Compound	Case	Theory	Remark	Result
amorphous Ga-Zn oxide (Ga:Zn = 1:5)	Zn atom (bonded to 4 O at 1.90 to 2.07 Å) (the higher in coupling of 2 such), defect-free, quenched sample 3	LAK on r2SCAN geometries	such values missed their lab check; a learned potential made the glass	quadrupole coupling C_Q of ⁶⁷Zn 27.7 MHz
indium zinc oxide (amorphous, 1 In per 2 Zn)	Zn atom (bonded to 4 O at 1.93 to 2.02 Å), quenched, defect-free, sample ID 4	LAK on r2SCAN geometries	such values missed their lab check; a learned potential made the glass	quadrupole coupling C_Q of ⁶⁷Zn 13.7 MHz
gallium zinc oxide (amorphous, 1 Ga per 1 Zn)	Zn atom (bonded to 5 O; to 4 O without the defect; 2.44 Å from the defect) at interstitial H (charge +1; as a hydroxyl; nearest metals Ga at 2.4 Å, Zn at 2.4 Å, Ga at 3.0 Å, Zn at 3.1 Å and Zn at 3.5 Å)	r2SCAN	such values missed their lab check; a learned potential made the glass	quadrupole coupling C_Q of ⁶⁷Zn -11.2 MHz; field-gradient asymmetry η 0.83
amorphous In-Ga-Zn-O (In:Ga:Zn = 1:1:2)	Zn atom (bonded to 6 O; to 5 O without the defect; 2.54 Å from the defect) at interstitial H (charge -1; as a hydroxyl; nearest metals Zn at 2.5 Å, Zn at 2.5 Å, Zn at 2.7 Å, Ga at 2.8 Å and In at 3.1 Å)	LAK on r2SCAN geometries	such values missed their lab check; a learned potential made the glass; it may ionize in a larger cell; metals trap two of the electrons, and in HSE06 such forms are almost never as stable as charge +1; includes a lasting rearrangement of the glass	quadrupole coupling C_Q of ⁶⁷Zn -14.3 MHz
gallium zinc oxide (amorphous, 1 Ga per 2 Zn)	Zn atom (bonded to 4 O; 2.87 Å from the defect) at interstitial H (charge -1; as H on metal; nearest metals Ga at 1.7 Å, Zn at 1.7 Å, Ga at 2.6 Å, Zn at 2.9 Å and Zn at 3.3 Å)	HSE06 on r2SCAN geometries	such values missed their lab check; a learned potential made the glass; usually not the lowest form at this charge	quadrupole coupling C_Q of ⁶⁷Zn -13.5 MHz
amorphous In-Ga-Zn-O (In:Ga:Zn = 1:3:6)	Zn atom (bonded to 4 O; to 5 O without the defect; 2.76 Å from the defect) at interstitial H (charge -1; as a hydroxyl; nearest metals Zn at 2.6 Å, Zn at 2.6 Å, Zn at 2.6 Å, Ga at 2.6 Å and Zn at 2.8 Å)	r2SCAN	such values missed their lab check; a learned potential made the glass; it may ionize in a larger cell; metals trap two of the electrons, and in HSE06 such forms are almost never as stable as charge +1; includes a lasting rearrangement of the glass; the sign means little, as η is near 1	quadrupole coupling C_Q of ⁶⁷Zn 20.7 MHz; field-gradient asymmetry η 0.97
amorphous In-Ga-Zn-O (In:Ga:Zn = 2:1:3)	Zn atom (bonded to 4 O; 3.75 Å from the defect) at an O vacancy (charge 0; the missing O was bonded to 2 In and 2 Zn; nearest metals In at 1.3 Å, Zn at 2.1 Å, In at 2.4 Å, Zn at 3.1 Å and Zn at 3.1 Å)	r2SCAN	such values missed their lab check; a learned potential made the glass	quadrupole coupling C_Q of ⁶⁷Zn -25.4 MHz; field-gradient asymmetry η 0.34
amorphous In-Ga-Zn-O (In:Ga:Zn = 5:1:3)	Zn atom (bonded to 4 O at 1.92 to 2.04 Å) (the 3rd highest in coupling of 3 such), quenched, defect-free, sample ID 5	LAK on r2SCAN geometries	such values missed their lab check; a learned potential made the glass	quadrupole coupling C_Q of ⁶⁷Zn -21.1 MHz
amorphous Ga-Zn oxide (Ga:Zn = 2:1)	Zn atom (bonded to 4 O; 3.93 Å from the defect) at interstitial H (charge -1; as a hydroxyl; nearest metals Zn at 2.3 Å, Ga at 2.4 Å, Ga at 2.5 Å, Ga at 2.7 Å and Ga at 2.8 Å)	HSE06 on r2SCAN geometries	such values missed their lab check; a learned potential made the glass; metals trap two of the electrons; includes a lasting rearrangement of the glass	quadrupole coupling C_Q of ⁶⁷Zn 34.8 MHz
indium zinc oxide (amorphous, 1 In per 3 Zn)	Zn atom (bonded to 4 O; 3.00 Å from the defect) at interstitial H (charge -1; as H on metal; nearest metals Zn at 1.6 Å, Zn at 1.7 Å, In at 3.0 Å, Zn at 3.0 Å and In at 3.1 Å)	HSE06 on r2SCAN geometries	such values missed their lab check; a learned potential made the glass; the structure isn't a minimum in HSE06; usually not the lowest form at this charge	quadrupole coupling C_Q of ⁶⁷Zn 20.6 MHz
amorphous In-Ga-Zn oxide (In:Ga:Zn = 1:4:1)	Zn atom (bonded to 4 O at 1.90 to 2.06 Å), defect-free, quenched sample 4	LAK on r2SCAN geometries	such values missed their lab check; a learned potential made the glass	quadrupole coupling C_Q of ⁶⁷Zn 22.0 MHz
amorphous In-Ga-Zn-O (In:Ga:Zn = 2:1:2)	Zn atom (bonded to 4 O; 3.48 Å from the defect) at an O vacancy with one H 2.9 Å away (charge -1; as H on metal; the missing O was bonded to 2 Ga and 1 Zn; the metals nearest to the vacant site are In at 2.1 Å, In at 2.1 Å, Zn at 2.2 Å, Zn at 3.3 Å and Ga at 3.4 Å)	LAK on r2SCAN geometries	such values missed their lab check; a learned potential made the glass; it may ionize in a larger cell; metals trap two of the electrons, and in HSE06 such forms are almost never as stable as charge +1; includes a lasting rearrangement of the glass	quadrupole coupling C_Q of ⁶⁷Zn 21.2 MHz
amorphous In-Ga-Zn-O (In:Ga:Zn = 1:3:2)	Zn atom (bonded to 4 O; to 5 O without the defect; 3.35 Å from the defect) at an O vacancy holding two H (charge 0; as two H on metals; the missing O was bonded to 2 Ga and 2 Zn; nearest metals Zn at 1.9 Å, Ga at 2.0 Å, Ga at 2.1 Å, Zn at 2.4 Å and Zn at 3.4 Å)	LAK on r2SCAN geometries	such values missed their lab check; a learned potential made the glass; the sign means little, as η is near 1	quadrupole coupling C_Q of ⁶⁷Zn -7.2 MHz
amorphous In-Ga-Zn oxide (In:Ga:Zn = 1:2:1)	Zn atom (bonded to 4 O at 1.89 to 2.11 Å), defect-free, quenched sample 7	LAK on r2SCAN geometries	such values missed their lab check; a learned potential made the glass; the sign means little, as η is near 1	quadrupole coupling C_Q of ⁶⁷Zn 24.3 MHz
indium zinc oxide (amorphous, 2 In per 1 Zn)	Zn atom (bonded to 5 O; 2.44 Å from the defect) at interstitial H (charge +1; as a hydroxyl; nearest metals Zn at 2.4 Å, Zn at 2.5 Å, Zn at 2.5 Å, In at 2.8 Å and Zn at 2.9 Å)	r2SCAN	such values missed their lab check; a learned potential made the glass	quadrupole coupling C_Q of ⁶⁷Zn 18.9 MHz; field-gradient asymmetry η 0.74
amorphous In-Zn oxide (In:Zn = 1:5)	Zn atom (bonded to 4 O at 1.93 to 2.09 Å), defect-free, quenched sample 6	r2SCAN with semicore states	such values missed their lab check; a learned potential made the glass	quadrupole coupling C_Q of ⁶⁷Zn -17.0 MHz
amorphous In-Ga-Zn-O (In:Ga:Zn = 5:1:6)	Zn atom (bonded to 4 O at 2.00 to 2.07 Å), quenched, defect-free, sample ID 5	r2SCAN with semicore states	such values missed their lab check; a learned potential made the glass	quadrupole coupling C_Q of ⁶⁷Zn 33.6 MHz
gallium zinc oxide (amorphous, 5 Ga per 1 Zn)	Zn atom (bonded to 5 O at 2.02 to 2.16 Å), quenched, defect-free, sample ID 7	r2SCAN with semicore states	such values missed their lab check; a learned potential made the glass	quadrupole coupling C_Q of ⁶⁷Zn 25.8 MHz